Simulation summary

| Crystal | Symmetry | System | Theory | Remark | Result |
|---|---|---|---|---|---|
| Rb2NbBr2I4 | C2/m | - | BEEF-vdW | doubtful: a missing or small moment may come from starting with too little spin, or none | calculated band-gap energy 0.0 eV |
| Zr$_3$TaC$_2$N$_2$ | R$\bar{3}$m, rhombohedral | neutral N$_{C}$, 32-atom cell | r2SCAN | - | electronic density of states near the Fermi level (within about 0.4 eV) 0.290 states/eV per atom |
| Pb5S3SeTe | Imm2 | neutral S vacancy (site 3 of 3), 30-atom cell | DD-r2SCANH+SOC | - | calculated HOMO-LUMO energy gap ΔE$_{HL}$ 0.062 eV |
| Ga$_3$As$_2$Sb | Cmc2$_1$, orthorhombic | (110) facet, 4.0 Å film | HSE06 | - | calculated band-gap energy 2.4 eV |
| Pb3SnS4 | C2/m | (010) surface, 10.4 Å film | r2SCAN | - | surface energy σ 0.5 J m⁻² |
| InTiO$_2$ | C2/m, monoclinic | - | MACE-MPA-0 (machine-learned potential) | - | average volume per atom 15 Å3/atom |
| Ta$_3$Mo | I4/mmm, tetragonal | (100) facet, 11.5 Å film | optB86b-vdW | - | WF 4.9 eV |
| PtPd$_6$Au | P4/mmm, tetragonal | neutral V$_{Pd}$ (next to 2 Au, 8 Pd and 2 Pt), 32-atom cell | PBEsol | - | electronic density of states near the Fermi level (within about 0.4 eV) 1.531 states/eV per atom |
| Sc$_5$Al$_3$N$_8$ | P4mm, tetragonal | Si$_{Al}$ (site 2 of 2), 8.33% Si | r2SCAN | - | cell parameter a 4.432 Å; lattice parameter c 8.511 Å; mean distance between the dopant and its 6 nearest neighbours 2.113 Å; relative change in mean atomic volume 0.879 % |
| Ti$_6$C$_3$N$_2$ | C2/m, monoclinic | (110) facet, 13.0 Å film | HSE06 | - | calculated band-gap energy 0.0 eV |
| Cs$_2$SrCdCl$_6$ | Fm$\bar{3}$m, cubic | neutral V$_{Cl}$, 30-atom cell, from the pure elements | mBEEF | doubtful: it includes the strain energy of another functional's geometry | defect formation energy 3.9 eV |
| Ti$_4$CrPd$_3$ | P4/mmm, tetragonal | (110) facet, 8.3 Å film | MACE-MPA-0 (machine-learned potential) | - | surface energy σ 1.7 J m⁻² |
| ZnAlPS | R3m, rhombohedral | (11$\bar{2}$0) facet, 5.7 Å film | HSE06 | - | calculated minimum direct energy gap 1.945 eV |
| Pt$_7$Ni | Fm$\bar{3}$m, cubic | Fe$_{Ni}$, 1 in 4 | r2SCAN | doubtful | substitution energy -1.1 eV |
| Sn$_2$SiGe$_3$ | Pmm2, orthorhombic | Bi$_{Ge}$ (next to 2 Ge and 2 Si), 1 in 12 | TM | - | electronic density of states near the Fermi level (within about 0.4 eV) 0.211 states/eV per atom |
| InAl$_2$N$_3$ | R3, rhombohedral | neutral V$_{N}$ (site 4 of 4), 24-atom cell | r2SCAN | - | avg. 1NN radial relaxation around the defect (+ outward, − inward) 0.094 Å; displacement d$_{max}$ of the most displaced host atom 0.116 Å |
| Ti$_6$In$_2$N | Fm$\bar{3}$m, cubic | - | r2SCAN | - | cell parameter a 8.339 Å; calculated density 6.080 g/cm^3; mean nearest-neighbor separation 2.308 Å; shortest interatomic distance 2.125 Å |
| Ga$_4$NP$_2$As | Pm, monoclinic | neutral Ga$_{P}$ (site 2 of 2), 32-atom cell, from the pure elements | r2SCAN | - | defect formation energy 2.5 eV |
| Rh$_2$O$_3$ | Pbcn, orthorhombic | (010) facet, 7.7 Å film | HSE12 | - | ionization potential 6.2 eV |
| Sr$_2$Sc$_2$Bi$_2$S | I4/mmm, tetragonal | (100) facet, 7.3 Å film | HSE06 | - | calculated band-gap energy 0.0 eV |
| LiGaSi$_2$O$_6$ | C2/c, monoclinic | (001) facet, 9.9 Å film | HISS | doubtful: it includes the strain energy of another functional's geometry | surface energy σ 1.5 J m⁻² |
| TiCu$_2$Al | Fm$\bar{3}$m, cubic | Zr$_{Ti}$, 1 in 8 | N12 | - | electronic density of states near the Fermi level (within about 0.4 eV) 0.483 states/eV per atom |
| Ta5Co | Cmmm | (010) surface, 13.3 Å film | N12 | - | WF 4.3 eV |
| MgCdS$_2$ | Pmc2$_1$, orthorhombic | neutral Mg$_{Cd}$, 32-atom cell, from the pure elements | SOGGA | doubtful: it includes the strain energy of another functional's geometry | defect formation energy -1.5 eV |